With r2SCAN, we obtain for FrReF8 [P4/nmm] a nearest neighbours (Re–F) of 1.89 Å and a nearest neighbours (Fr–F) of 3.24 Å.

Calculations on RbAu3S2 [P-3m1] with r2SCAN+rVV10 yield a nearest neighbours (Au–S) of 2.34 Å and a nearest neighbours (Rb–S) of 3.63 Å.